Simulation summary

Compound & System & Method & Remark & Log10 of the equilibrium fractional coverage by the intact molecule, ignoring reactions (250 °C) \\
\hline
a-SiO2 with a surface OH coverage of 4.1 per nm² & bis(ethylcyclopentadienyl)ruthenium adsorbed on a full inhibitor layer of dichlorodimethylsilane (bound by SiMe2Cl2 + H* → SiC2H6Cl* + HCl; 2.8 per nm²), less one molecule per cell,, lateral cell area 1.45 nm², under 10 Pa of gas & transition-state theory on optB88-vdW//r2SCAN+rVV10 & not checked against measurements; one patch of a glass that a learned potential made; the slab has a lower form; with estimated vibrations & -4.1 \\
a-Al2O3 with a surface OH coverage of 7.2 per nm² & AsH3 adsorbed, lateral cell area 1.11 nm², under 10 Pa of gas & transition-state theory on r2SCAN+rVV10 & not checked against measurements; one patch of a glass that a learned potential made; the slab has a lower form & -7.8 \\